Computed values

We ran DFT (PBEsol) on Na6TeSeH2 in Fm-3m, cubic and found that its m_e* is 0.29 m_0.